With HSE06 on r2SCAN+rVV10 geometries, we obtain for a free-standing (100) film of 8 cation layers cut from tetragonal (P42/nmc) ZrO2 (indexed on a 3.6 × 3.6 × 5.2 Å cell, in-plane lattice relaxed, with areas as cut, bare) (remark: not checked against measurements) an energy of the parent bulk crystal relative to the bulk monoclinic (P21/c) phase of 95.3 meV per cation.